- cristobalite-type BPO4: PBE0 static relative permittivity 5